Simulation summary

(101) surface of α-cristobalite SiO2 with a single-silanol density of 4.9 nm⁻², etch step (*O)2SiF2 + HBr(g) → (*O)SiBrF2 + *OH (HBr breaking the Si-O back bond; once the site has reacted with 1 HF), 1.63 nm² cell
functional: r2SCAN+rVV10
ZPE correction to Ea (adsorbed state → TS): 0.00 eV
zero-point vibrational energy (ZPVE) contribution to the transition state energy relative to isolated reactants: 0.04 eV
zero-point energy term in the adsorption energy of the pre-reaction complex: 0.05 eV
ΔZPE of reaction, from isolated reactants to product: 0.13 eV

OH/H-terminated Si(100)-(2×1) (one of each per dimer, all OH on the same side of the dimer row), reaction O-H* + SiCl4 → O-SiCl3* + HCl (first ligand exchange), 1.18 nm² cell
functional: r2SCAN+rVV10
ΔZPE (adsorbed reactants → transition state): -0.02 eV
ZPE contribution to the barrier height measured from the separated reactants: 0.00 eV
ZPE(adsorbed pre-reaction complex) − ZPE(separated reactants): 0.02 eV
reaction zero-point energy change ΔZPE (infinitely separated reactants to infinitely separated products): -0.09 eV